Calculated properties

BaPbZr2O6 (Amm2), neutral Ba interstitial, 30-atom cell, from the pure elements by PBE (remark: doubtful: it includes the strain energy of another functional's geometry) → defect formation energy 2.75 eV
cubic Mg$_{2}$Ge, neutral $\mathrm{V_{Ge}}$, 24-atom cell, Mg-rich by SevenNet-0 (machine-learned potential) → defect formation energy 1.26 eV